First-principles data

orthorhombic (Pca2_1) Hf$_{0.5}$Zr$_{0.5}$O$_{2}$(001) ferroelectric capacitor with W(110) electrodes at zero bias, 8 cation layers thick, ordered alloy, bcc W strained to match the film, abrupt single-domain model, polarization referenced to cubic fluorite, top interface with all outermost cations replaced by Y and 1/2 O removed per outermost cation, polarization pointing away from that interface
functional: r2SCAN+rVV10
remark: not checked against measurements
out-of-plane electric field in the film (negative if it opposes the polarization): -3.7 MV/cm

short-circuited Ag(001)/PbTiO$_{3}$(001)/Ag(001) capacitor with a tetragonal P4mm film, 17 cation planes thick, ending in PbO, fcc Ag strained to fit the film, abrupt single-domain model
functional: r2SCAN+rVV10
remark: not checked against measurements; the electrode is strained by up to 5.0%; sensitive to the k-mesh; a band edge is near the Fermi level in r2SCAN+rVV10, so carriers may spill into the film
out-of-plane electric field in the film (negative if it opposes the polarization): -4.4 MV/cm

short-circuited Pt(001)/PbTiO$_{3}$(001)/Pt(001) capacitor with a tetragonal P4mm film, 17 cation planes thick, ending in TiO2, fcc Pt strained to fit the film, abrupt single-domain model, with Nb in place of all the outermost cations at its top interface, polarized toward the top interface
functional: LDA on r2SCAN+rVV10 geometries
remark: not checked against measurements
out-of-plane electric field in the film (negative if it opposes the polarization): -0.6 MV/cm

short-circuited metal-insulator-metal stack of Mo(110), tetragonal P42/nmc Hf$_{0.5}$Zr$_{0.5}$O$_{2}$(100) and Mo(110), 8 cation planes thick, ordered alloy, clamped to the polar phase's lattice, pseudocubic indices, fourfold axis in the plane along the polar phase's long axis, bcc Mo strained to fit the film, abrupt single-domain model
functional: RPBE on r2SCAN+rVV10 geometries
remark: not checked against measurements
out-of-plane electric field in the film (magnitude): 0.1 MV/cm

short-circuited metal-insulator-metal stack (metal: Al(111), insulator: wurtzite ZnO(0001)), 8 cation planes thick, fcc Al strained to fit the film, single domain
functional: PBEsol on r2SCAN+rVV10 geometries
remark: not checked against measurements; an electrode reconstructed; an interface reacted; sensitive to the k-mesh; carriers spilled into the film in r2SCAN+rVV10, so barriers and fields reflect a pinned band edge, not the interface
out-of-plane electric field in the film (negative if it opposes the polarization): 0.1 MV/cm

a shorted capacitor of tetragonal (P4mm) PbTiO3 (001) between SrO-ended SrRuO3(001) electrodes, 17 cation planes thick, ending in TiO2, at -2% biaxial strain, cubic perovskite SrRuO3 strained to fit the film, abrupt single-domain model
functional: r2SCAN+rVV10
remark: not checked against measurements; sensitive to spin; carriers spilled into the film in r2SCAN+rVV10, so barriers and fields reflect a pinned band edge, not the interface
out-of-plane electric field in the film (negative if it opposes the polarization): -7.0 MV/cm

(0001)-oriented wurtzite GaN between short-circuited nitrogen-terminated HfN(111) electrodes, sharp-interface monodomain model, 8 cation planes, HfN (NaCl prototype, Fm-3m) strained to the film's in-plane cell
functional: RPBE on r2SCAN+rVV10 geometries
remark: not checked against measurements; an electrode reconstructed; sensitive to the k-mesh; a band edge is near the Fermi level in r2SCAN+rVV10, so carriers may spill into the film
out-of-plane electric field in the film (negative if it opposes the polarization): 1.9 MV/cm

short-circuited TiN(111)/Hf$_{0.5}$Zr$_{0.5}$O$_{2}$(001)/TiN(111) capacitor with a polar Pca2_1 film and Ti-terminated electrodes, 8 cation planes thick, ordered alloy, rock-salt TiN strained to fit the film, abrupt single-domain model, polarization counted from cubic fluorite, with 1 O removed for each outermost cation at its top interface, polarized away from the top interface
functional: LDA on r2SCAN+rVV10 geometries
remark: not checked against measurements; the film became distorted at an interface
out-of-plane electric field in the film (negative if it opposes the polarization): -2.5 MV/cm

(0001)-oriented wurtzite AlN between short-circuited titanium-terminated TiN(111) electrodes, sharp-interface monodomain model, 10 cation planes, TiN (NaCl prototype, Fm-3m) strained to the film's in-plane cell
functional: r2SCAN+rVV10
remark: not checked against measurements; sensitive to spin
out-of-plane electric field in the film (negative if it opposes the polarization): 1.8 MV/cm

short-circuited metal-insulator-metal stack (metal: Pt(111), insulator: wurtzite Al$_{0.67}$Sc$_{0.33}$N(0001)), 8 cation planes thick, ordered alloy with zigzag chains of the rarer cation, fcc Pt strained to fit the film, abrupt single-domain model, with 1/3 H added for each outermost cation at its top interface, polarized away from the top interface
functional: PBEsol on r2SCAN+rVV10 geometries
remark: not checked against measurements
out-of-plane electric field in the film (negative if it opposes the polarization): 0.8 MV/cm

short-circuited SrIrO$_{3}$/PbTiO$_{3}$/SrIrO$_{3}$ (001) capacitor with a tetragonal P4mm film and SrO-terminated electrodes, 17 cation layers, TiO$_{2}$-terminated, cubic perovskite SrIrO$_{3}$ strained to match the film, abrupt interfaces, single domain
functional: PBEsol on r2SCAN+rVV10 geometries
remark: not checked against measurements; carriers spilled into the film in r2SCAN+rVV10, so barriers and fields reflect a pinned band edge, not the interface
out-of-plane electric field in the film (negative if it opposes the polarization): -3.9 MV/cm

short-circuited metal-insulator-metal stack (metal: Au(111), insulator: wurtzite Al$_{0.67}$Sc$_{0.33}$N(0001)), 8 cation layers, ordered zigzag chains of the minority cation, mismatch taken up by straining the fcc Au, abrupt interfaces, no domain walls
functional: RPBE on r2SCAN+rVV10 geometries
remark: not checked against measurements; an electrode reconstructed
out-of-plane electric field in the film (negative if it opposes the polarization): -3.8 MV/cm

short-circuited metal-insulator-metal stack (metal: Al(111), insulator: wurtzite Al$_{0.67}$Sc$_{0.33}$N(0001)), 8 cation planes thick, ordered alloy with zigzag chains of the rarer cation, fcc Al strained to fit the film, abrupt single-domain model, with 1/3 F added for each outermost cation at its top interface, polarized away from the top interface
functional: LDA on r2SCAN+rVV10 geometries
remark: not checked against measurements; an electrode reconstructed
out-of-plane electric field in the film (negative if it opposes the polarization): -3.6 MV/cm

(0001)-oriented wurtzite-type AlN between Ru(0001) electrodes at zero bias, 8 cation planes thick, hcp Ru strained to fit the film, abrupt single-domain model
functional: TASK on r2SCAN+rVV10 geometries
remark: not checked against measurements; sensitive to the k-mesh
out-of-plane electric field in the film (negative if it opposes the polarization): 0.7 MV/cm

a shorted capacitor of wurtzite GaN (0001) between Mo-ended MoN(0001) electrodes, 8 cation planes thick, NiAs-type MoN strained to fit the film, single domain
functional: LDA on r2SCAN+rVV10 geometries
remark: not checked against measurements; an interface reacted; carriers spilled into the film in r2SCAN+rVV10, so barriers and fields reflect a pinned band edge, not the interface
out-of-plane electric field in the film (negative if it opposes the polarization): 2.9 MV/cm

shorted capacitor of wurtzite Al0.67Sc0.33N (0001) on Pt(111) and under Al(111), 8 cation planes thick, ordered alloy with zigzag chains of the rarer cation, fcc Pt and fcc Al strained to fit the film, abrupt single-domain model, polarized toward the top interface
functional: RPBE on r2SCAN+rVV10 geometries
remark: not checked against measurements
out-of-plane electric field in the film (negative if it opposes the polarization): -3.8 MV/cm

orthorhombic (Pca2_1) Hf$_{0.5}$Zr$_{0.5}$O$_{2}$(111) ferroelectric capacitor with Ru(0001) electrodes at zero bias, 6 cation planes thick, ordered alloy, hcp Ru strained to fit the film, abrupt single-domain model, polarization counted from cubic fluorite, with Ta in place of all the outermost cations and 1/2 O added for each outermost cation at its top interface, polarized toward the top interface
functional: r2SCAN+rVV10
remark: not checked against measurements; the film became distorted at an interface
out-of-plane electric field in the film (negative if it opposes the polarization): -3.0 MV/cm

short-circuited SrMoO$_{3}$/BaTiO$_{3}$/SrMoO$_{3}$ (001) capacitor with a tetragonal P4mm film and MoO$_{2}$-terminated electrodes, 17 cation layers, BaO-terminated, cubic perovskite SrMoO$_{3}$ strained to match the film, abrupt interfaces, single domain
functional: RPBE on r2SCAN+rVV10 geometries
remark: not checked against measurements; carriers spilled into the film in r2SCAN+rVV10, so barriers and fields reflect a pinned band edge, not the interface
out-of-plane electric field in the film (negative if it opposes the polarization): -1.6 MV/cm

short-circuited SrRuO$_{3}$/BaTiO$_{3}$/SrRuO$_{3}$ (001) capacitor with a tetragonal P4mm film and RuO$_{2}$-terminated electrodes, 17 cation layers, BaO-terminated, cubic perovskite SrRuO$_{3}$ strained to match the film, abrupt interfaces, single domain
functional: RPBE on r2SCAN+rVV10 geometries
remark: not checked against measurements; sensitive to spin; a band edge may be pinned at the Fermi level
out-of-plane electric field in the film (negative if it opposes the polarization): -2.2 MV/cm

(0001)-oriented wurtzite Al$_{0.67}$Sc$_{0.33}$N between short-circuited tantalum-terminated TaC(111) electrodes, ferroelectric: 8 cation layers, single domain, ordering: zigzag minority-cation chains, electrodes: rock-salt TaC strained to the ferroelectric, interfaces: abrupt
functional: self-consistent HSE06 on r2SCAN+rVV10 geometries
remark: not checked against measurements; carriers spilled into the film in r2SCAN+rVV10, so barriers and fields reflect a pinned band edge, not the interface; a hybrid is unreliable in the metal
out-of-plane electric field in the film (negative if it opposes the polarization): -8.3 MV/cm

(0001)-oriented wurtzite Al$_{0.67}$Sc$_{0.33}$N between short-circuited titanium-terminated TiN(111) electrodes, 8 cation planes thick, ordered alloy with zigzag chains of the rarer cation, rock-salt TiN strained to fit the film, single domain, with 1/3 N added for each outermost cation at its top interface, polarized toward the top interface
functional: LDA on r2SCAN+rVV10 geometries
remark: not checked against measurements; the electrode is strained by up to 5.6%
out-of-plane electric field in the film (negative if it opposes the polarization): 4.7 MV/cm

MFM capacitor at 0 V (ferroelectric: Pca21 Hf$_{0.5}$Zr$_{0.5}$O$_{2}$ (001), both electrodes: Si-terminated CoSi$_{2}$ (001)), 10 cation layers thick, ordered alloy, fluorite-type CoSi$_{2}$ strained to match the film, abrupt interfaces, single domain, polarization referenced to cubic fluorite
functional: PBEsol on r2SCAN+rVV10 geometries
remark: not checked against measurements; the electrode is strained by up to 5.1%
out-of-plane electric field in the film (negative if it opposes the polarization): -0.1 MV/cm

a shorted capacitor of polar (Pca21) HfO2 (001) between C-ended TaC(111) electrodes, 8 cation planes thick, rock-salt TaC strained to fit the film, single domain, polarization counted from cubic fluorite
functional: RPBE on r2SCAN+rVV10 geometries
remark: not checked against measurements; an electrode reconstructed; an interface reacted
out-of-plane electric field in the film (negative if it opposes the polarization): 2.5 MV/cm

a shorted capacitor of polar (Pca21) HfO2 (001) between TaN(001) electrodes, 8 cation planes thick, rock-salt TaN strained to fit the film, abrupt single-domain model, polarization counted from cubic fluorite
functional: LDA on r2SCAN+rVV10 geometries
remark: not checked against measurements; the electrode is strained by up to 6.4%; an electrode reconstructed
out-of-plane electric field in the film (negative if it opposes the polarization): -3.8 MV/cm